Formula; Symmetry; System; Method; Remark; Result
cobalt disilicide; Fm3̄m; fluorite-type structure, in tension along [100], other stresses relaxed; GGA-PBEsol; past the first instability in r2SCAN; "true tensile stress (at 15% tensile strain) 16.0 GPa; true tensile stress (at 17.5% tensile strain) 18.1 GPa; true tensile stress (at 20% tensile strain) 20.5 GPa; true tensile stress (at 22.5% tensile strain) 23.4 GPa; true tensile stress (at 25% tensile strain) 26.1 GPa; true tensile stress (at 27.5% tensile strain) 28.8 GPa"
indium phosphide; F4̄3m; under a constant hydrostatic pressure of 4 GPa, in tension along [111], other stresses relaxed, stress and strain counted from the hydrostatic state; GGA-PBEsol; -; true tensile stress (at 15% tensile strain) 15.4 GPa
AlN; P63mc; ordered alloy with Si on 1 of 8 Al sites, wurtzite structure, neutral Al7SiN8 cell of symmetry P3m1, in tension along [0001], other stresses relaxed; RPBE; -; "true tensile stress (at 1% tensile strain) 2.60 GPa; true tensile stress (at 2.5% tensile strain) 6.76 GPa; true tensile stress (at 5% tensile strain) 13.8 GPa; true tensile stress (at 7.5% tensile strain) 20.2 GPa; true tensile stress (at 10% tensile strain) 24.9 GPa; true tensile stress (at 11.2% tensile strain) 26.1 GPa"
cobalt; P6₃/mmc; under a constant hydrostatic tension of 2 GPa, in tension along [2-1-10], other stresses relaxed, stress and strain counted from the hydrostatic state; RPBE; -; true tensile stress (at 10% tensile strain) 7.27 GPa
ceria; Fm3̄m; fluorite-type structure, in tension along [111], other stresses relaxed; GGA-PBEsol; -; "true tensile stress (at 15% tensile strain) 11.9 GPa; true tensile stress (at 17.5% tensile strain) 11.7 GPa; true tensile stress (at 20% tensile strain) 11.1 GPa"
silicon carbide; P6₃mc; 4H polytype, in tension along [2-1-13], other stresses relaxed; GGA-PBEsol; -; "true tensile stress (at 1% tensile strain) 4.77 GPa; true tensile stress (at 2.5% tensile strain) 11.6 GPa; true tensile stress (at 5% tensile strain) 22.0 GPa; true tensile stress (at 7.5% tensile strain) 31.1 GPa; true tensile stress (at 10% tensile strain) 38.6 GPa; true tensile stress (at 12.5% tensile strain) 44.5 GPa"
nickel monoaluminide; Pm3̄m; under a constant hydrostatic tension of 2 GPa, in tension along [111], other stresses relaxed, stress and strain counted from the hydrostatic state; GGA-PBEsol; past the first instability in r2SCAN; "true tensile stress (at 27.5% tensile strain) 21.9 GPa; true tensile stress (at 30% tensile strain) 21.6 GPa"
Ru; P63/mmc; in uniaxial strain normal to (0001), lateral lattice held; r²SCAN; -; "true tensile stress (at 1.2% tensile strain) 7.81 GPa; true tensile stress (at 3% tensile strain) 18.2 GPa; true tensile stress (at 6% tensile strain) 32.4 GPa"
molybdenum; Im3̄m; under a constant hydrostatic tension of 2 GPa, in tension along [100], other stresses relaxed, stress and strain counted from the hydrostatic state; r²SCAN; -; true tensile stress (at 15% tensile strain) 30.1 GPa
C; Fd-3m; in tension along [221], other stresses relaxed; GGA-PBEsol; -; "true tensile stress (at 1% tensile strain) 11.5 GPa; true tensile stress (at 2.5% tensile strain) 27.5 GPa; true tensile stress (at 5% tensile strain) 50.5 GPa; true tensile stress (at 7.5% tensile strain) 69.1 GPa; true tensile stress (at 10% tensile strain) 83.0 GPa; true tensile stress (at 12.5% tensile strain) 91.9 GPa"
Si3N4; P63/m; β-Si3N4-type structure, in tension along [10-10], other stresses relaxed; GGA-PBEsol; -; "true tensile stress (at 22.5% tensile strain) 59.9 GPa; true tensile stress (at 23.1% tensile strain) 59.8 GPa; true tensile stress (at 23.8% tensile strain) 19.4 GPa"
tungsten disilicide; I4/mmm; C11b structure, in tension along [001], other stresses relaxed; RPBE; -; "true tensile stress (at 1% tensile strain) 4.66 GPa; true tensile stress (at 2.5% tensile strain) 10.8 GPa; true tensile stress (at 5% tensile strain) 19.1 GPa; true tensile stress (at 7.5% tensile strain) 25.4 GPa"
TaN; P-6m2; WC-type structure, in tension along [0001], other stresses relaxed; RPBE; past the first instability in r2SCAN; "true tensile stress (at 32.5% tensile strain) 104.7 GPa; true tensile stress (at 35% tensile strain) 103.3 GPa; true tensile stress (at 37.5% tensile strain) 100.5 GPa"
silicon; Fd3̄m; ordered alloy with Ge on 1 of 2 Si sites, neutral SiGe cell of symmetry F-43m, in tension along [111], other stresses relaxed; RPBE; -; "true tensile stress (at 1% tensile strain) 1.48 GPa; true tensile stress (at 2.5% tensile strain) 3.61 GPa; true tensile stress (at 5% tensile strain) 6.82 GPa; true tensile stress (at 7.5% tensile strain) 9.56 GPa; true tensile stress (at 10% tensile strain) 11.7 GPa; true tensile stress (at 12.5% tensile strain) 13.2 GPa"
ruthenium monosilicide; Pm3̄m; in tension along [110], other stresses relaxed; r²SCAN; -; "true tensile stress (at 1% tensile strain) 2.37 GPa; true tensile stress (at 2.5% tensile strain) 6.18 GPa; true tensile stress (at 5% tensile strain) 12.5 GPa"
gallium nitride; P6₃mc; ordered alloy with In on 1 of 6 Ga sites, wurtzite structure, neutral Ga5InN6 cell of symmetry P31m, in tension along [0001], other stresses relaxed; GGA-PBEsol; -; "true tensile stress (at 13.8% tensile strain) 30.3 GPa; true tensile stress (at 14.4% tensile strain) 29.8 GPa"
germanium; Fd3̄m; ordered alloy with Sn on 1 of 2 Ge sites, neutral GeSn cell of symmetry F-43m, in tension along [111], other stresses relaxed; GGA-PBEsol; -; "true tensile stress (at 1% tensile strain) 0.85 GPa; true tensile stress (at 2.5% tensile strain) 2.19 GPa; true tensile stress (at 5% tensile strain) 4.33 GPa; true tensile stress (at 7.5% tensile strain) 6.30 GPa; true tensile stress (at 10% tensile strain) 7.94 GPa; true tensile stress (at 12.5% tensile strain) 9.11 GPa"
cadmium telluride; F4̄3m; in tension along [111], other stresses relaxed; GGA-PBEsol; -; "true tensile stress (at 15% tensile strain) 6.88 GPa; true tensile stress (at 16.5% tensile strain) 7.03 GPa; true tensile stress (at 17% tensile strain) 7.01 GPa; true tensile stress (at 17.5% tensile strain) 6.95 GPa; true tensile stress (at 18.1% tensile strain) 6.86 GPa; true tensile stress (at 18.8% tensile strain) 6.66 GPa"
Ir; Fm-3m; in uniaxial strain normal to (111), lateral lattice held; RPBE; past the first instability in r2SCAN; "true tensile stress (at 9% tensile strain) 38.6 GPa; true tensile stress (at 12% tensile strain) 44.1 GPa; true tensile stress (at 15% tensile strain) 46.4 GPa; true tensile stress (at 18% tensile strain) 46.8 GPa; true tensile stress (at 21% tensile strain) 45.9 GPa; true tensile stress (at 24% tensile strain) 44.3 GPa"
tungsten; Im3̄m; in tension along [221], other stresses relaxed; RPBE; -; "true tensile stress (at 27.5% tensile strain) 39.3 GPa; true tensile stress (at 28.7% tensile strain) 38.7 GPa; true tensile stress (at 30% tensile strain) 37.6 GPa"
Rh; Fm-3m; in uniaxial strain normal to (111), lateral lattice held; GGA-PBEsol; past the first instability in r2SCAN; "true tensile stress (at 12% tensile strain) 39.8 GPa; true tensile stress (at 15% tensile strain) 42.8 GPa; true tensile stress (at 18% tensile strain) 44.3 GPa; true tensile stress (at 21% tensile strain) 44.6 GPa; true tensile stress (at 24% tensile strain) 44.1 GPa; true tensile stress (at 27% tensile strain) 42.8 GPa"
Al₃Ru₂; I4/mmm; Os2Al3-type structure, in tension along [001], other stresses relaxed; GGA-PBEsol; -; "true tensile stress (at 1% tensile strain) 2.17 GPa; true tensile stress (at 2.5% tensile strain) 4.99 GPa; true tensile stress (at 5% tensile strain) 8.59 GPa; true tensile stress (at 7.5% tensile strain) 11.2 GPa; true tensile stress (at 10% tensile strain) 13.2 GPa; true tensile stress (at 12.5% tensile strain) 14.7 GPa"
aluminum; Fm3̄m; in uniaxial strain normal to (110), lateral lattice held; GGA-PBEsol; past the first instability in r2SCAN; "true tensile stress (at 54% tensile strain) 11.8 GPa; true tensile stress (at 57% tensile strain) 11.8 GPa; true tensile stress (at 60% tensile strain) 11.8 GPa; true tensile stress (at 63% tensile strain) 11.7 GPa; true tensile stress (at 66% tensile strain) 11.6 GPa; true tensile stress (at 69% tensile strain) 11.5 GPa"
tantalum; Im3̄m; under a constant hydrostatic pressure of 4 GPa, in tension along [111], other stresses relaxed, stress and strain counted from the hydrostatic state; RPBE; past the first instability in r2SCAN; "true tensile stress (at 37.5% tensile strain) 29.3 GPa; true tensile stress (at 40% tensile strain) 28.2 GPa"
copper; Fm3̄m; in uniaxial strain normal to (100), lateral lattice held; r²SCAN; past the first instability in r2SCAN; "true tensile stress (at 18% tensile strain) 22.6 GPa; true tensile stress (at 21% tensile strain) 24.2 GPa; true tensile stress (at 21.8% tensile strain) 24.6 GPa; true tensile stress (at 22.5% tensile strain) 24.9 GPa; true tensile stress (at 24% tensile strain) 25.4 GPa; true tensile stress (at 27% tensile strain) 26.3 GPa"
gold; Fm3̄m; in tension along [111], other stresses relaxed; r²SCAN; past the first instability in r2SCAN; "true tensile stress (at 18.8% tensile strain) 7.40 GPa; true tensile stress (at 20% tensile strain) 6.97 GPa"
indium arsenide; F4̄3m; in tension along [100], other stresses relaxed; RPBE; -; "true tensile stress (at 15% tensile strain) 7.38 GPa; true tensile stress (at 17.5% tensile strain) 8.49 GPa; true tensile stress (at 20% tensile strain) 9.45 GPa; true tensile stress (at 22.5% tensile strain) 10.3 GPa; true tensile stress (at 25% tensile strain) 10.9 GPa; true tensile stress (at 27.5% tensile strain) 11.3 GPa"
gallium arsenide; F4̄3m; in tension along [110], other stresses relaxed; GGA-PBEsol; -; "true tensile stress (at 15% tensile strain) 10.8 GPa; true tensile stress (at 17.5% tensile strain) 11.6 GPa; true tensile stress (at 20% tensile strain) 11.7 GPa; true tensile stress (at 22.5% tensile strain) 11.6 GPa; true tensile stress (at 25% tensile strain) 11.1 GPa"
lithium niobate; R3c; LiNbO3-type structure, in tension along [10-11], other stresses relaxed; RPBE; the structure may change to another form before the highest stress; "true tensile stress (at 7.5% tensile strain) 4.79 GPa; true tensile stress (at 8.1% tensile strain) 4.75 GPa; true tensile stress (at 8.8% tensile strain) 4.73 GPa"
silica; P3₁21; α-quartz structure, in tension along [0001], other stresses relaxed; r²SCAN; "past the peak, where the crystal may have given way; past the first instability in r2SCAN"; true tensile stress (at 48.8% tensile strain) 75.6 GPa
titanium nitride; Fm3̄m; in uniaxial strain normal to (111), lateral lattice held; RPBE; -; "true tensile stress (at 1.2% tensile strain) 5.65 GPa; true tensile stress (at 3% tensile strain) 13.6 GPa; true tensile stress (at 6% tensile strain) 25.6 GPa; true tensile stress (at 9% tensile strain) 36.2 GPa; true tensile stress (at 12% tensile strain) 45.5 GPa"
indium; I4/mmm; body-centred tetragonal structure, in tension along [001], other stresses relaxed; GGA-PBEsol; in r2SCAN the structure is unstable, or nearly so, even before it's strained; "true tensile stress (at 45% tensile strain) 5.59 GPa; true tensile stress (at 47.5% tensile strain) 5.51 GPa"